| crystal | space group | case | method | remark | substitution energy E<sub>sub</sub> [eV] |
|---|---|---|---|---|---|
| KTlO<sub>2</sub> | R-3m | point defect Cd<sub>Tl</sub>, on 1 of 13 sublattice sites | r2SCAN+D4 | doubtful: it includes the strain energy of another functional's geometry | 0.6 |
| NbVSb4 | Cm | W substituting for Nb, 1 in 6 | HSE06 hybrid DFT | - | 1.7 |
| TaWSSe3 | Cm | Br substituting for Se (site 1 of 6), 1 in 12 | rVV10 | - | -0.7 |
| SnSiGe2 | P-4m2 | Ga substituting for Si (site 1 of 2), 1 in 8 | HSE06 hybrid DFT | doubtful: it includes the strain energy of another functional's geometry | 0.2 |
| ScPtPdNi | Pmmm | point defect Fe<sub>Pd</sub>, on 1 of 8 sublattice sites | r2SCAN meta-GGA | - | 0.8 |
| Pt<sub>5</sub>Al<sub>3</sub> | Pbam | point defect Pd<sub>Pt</sub> (next to 5 Al and 7 Pt), on 1 of 20 sublattice sites | PET-OMat-S (machine-learned potential) | - | 0.0 |
| Cd3Zn3Se2Te4 | P3m1 | In substituting for Zn (site 2 of 3), 1 in 9 | vdW-DF3-opt2 | doubtful: it includes the strain energy of another functional's geometry | 0.8 |
| reidite (ZrSiO<sub>4</sub>) | I4<sub>1</sub>/a | point defect Ti<sub>Zr</sub>, on 1 of 4 sublattice sites | HSE06 hybrid DFT | doubtful: it includes the strain energy of another functional's geometry | 2.5 |
| LaScBi2O6 | R3 | P substituting for O (site 2 of 2), 1 in 24 | BLYP | doubtful: it includes the strain energy of another functional's geometry | 5.5 |
| V3B2 | P4/mbm | Y substituting for V (12-fold site), 1 in 18 | GGA-PBEsol | - | 4.8 |
| Bi<sub>3</sub>SbSeTe<sub>5</sub> | R3m | point defect As<sub>Se</sub>, on 1 of 4 sublattice sites | rVV10 | - | 1.1 |
| HfPt<sub>2</sub>S<sub>3</sub>Se<sub>3</sub> | - | point defect N<sub>S</sub> (site 2 of 3) in a sheet, on 1 of 9 sublattice sites | r2SCAN meta-GGA | - | 3.3 |
| ZrFeZn<sub>4</sub> | F-43m | point defect Cr<sub>Fe</sub>, on 1 of 4 sublattice sites | PET-OMat-S (machine-learned potential) | - | 0.1 |
| Sc<sub>4</sub>Rh<sub>2</sub>AuCu | R-3m | point defect Pd<sub>Cu</sub>, on 1 of 4 sublattice sites | GGA-PBEsol | - | -1.2 |
| Sn<sub>3</sub>Ge<sub>5</sub>Si<sub>4</sub> | Cm | point defect C<sub>Ge</sub> (site 5 of 5), on 1 of 15 sublattice sites | r2SCAN+SOC | doubtful | 2.0 |
| Sr3Cu2O5 | Immm | F substituting for O (site 2 of 3), 1 in 25 | GGA-PBEsol | - | -1.6 |
| Y<sub>2</sub>Rh<sub>3</sub>Au | R-3m | point defect Pd<sub>Au</sub>, on 1 of 4 sublattice sites | SG4 | doubtful: it includes the strain energy of another functional's geometry | -0.2 |
| Ti<sub>2</sub>MoBi | P4/mmm | point defect Ta<sub>Ti</sub>, on 1 of 16 sublattice sites | r2SCAN meta-GGA | doubtful: it includes the strain energy of another functional's geometry | 0.8 |
| Mg<sub>2</sub>ZnSb<sub>2</sub> | P3m1 | point defect Ga<sub>Zn</sub>, on 1 of 9 sublattice sites | HSE06 hybrid DFT | - | 0.5 |
| cinnabar-type HgO | - | point defect Ir<sub>Hg</sub>, on 1 of 12 sublattice sites | r2SCAN meta-GGA | doubtful: it includes the strain energy of another functional's geometry | 1.9 |
| In<sub>5</sub>NAs<sub>4</sub> | I-4 | point defect Cd<sub>In</sub> (next to 4 As), on 1 of 20 sublattice sites | PET-MAD-S 1.6 (machine-learned potential) | - | 0.8 |
| W | Im-3m | Bi substituting for W, 1 in 32 | GGA-PBEsol | doubtful | 3.4 |
| Cu<sub>3</sub>SbSe<sub>4</sub> | I-42m | point defect Ta<sub>Sb</sub>, on 1 of 4 sublattice sites | MACE-MPA-0 (machine-learned potential) | - | -1.3 |
| Mg<sub>6</sub>Si<sub>2</sub>N | Fm-3m | point defect Co<sub>Mg</sub>, on 1 of 48 sublattice sites | HSE06 hybrid DFT | doubtful: it includes the strain energy of another functional's geometry | 0.9 |
| CrMnAs | P4/nmm | point defect Ti<sub>Mn</sub>, on 1 of 8 sublattice sites | HSE06 hybrid DFT | doubtful | -0.4 |
| CuCr<sub>2</sub>Te<sub>4</sub> | I4<sub>1</sub>/amd | point defect Bi<sub>Cu</sub>, on 1 of 4 sublattice sites | r2SCAN meta-GGA | - | 1.1 |
| Mg<sub>3</sub>Nb<sub>6</sub>O<sub>11</sub> | P-3m1 | point defect Y<sub>Mg</sub> (6-fold site), on 1 of 6 sublattice sites | r2SCAN+D3(BJ)-ATM | - | -0.2 |
| PtPd<sub>3</sub>Al<sub>3</sub>Ge | R3 | point defect In<sub>Pd</sub>, on 1 of 12 sublattice sites | HSE06 hybrid DFT | doubtful: it includes the strain energy of another functional's geometry | 3.6 |
| CaMnIn<sub>4</sub>Se<sub>8</sub> | R3m | point defect Si<sub>In</sub> (6-fold site), on 1 of 8 sublattice sites | GGA-PBEsol | - | 1.0 |
| LaYPt<sub>2</sub> | Amm2 | point defect Ca<sub>La</sub>, on 1 of 6 sublattice sites | PET-OMAD-S (machine-learned potential) | - | 0.6 |
| SnBi<sub>4</sub>S<sub>7</sub> | P-3m1 | point defect P<sub>S</sub> (site 2 of 4), on 1 of 21 sublattice sites | r2SCAN+rVV10 | - | 1.7 |
| InGa<sub>5</sub>P<sub>3</sub>As<sub>3</sub> | Pmm2 | point defect Si<sub>As</sub> (site 1 of 2), on 1 of 6 sublattice sites | BEEF-vdW | - | 1.4 |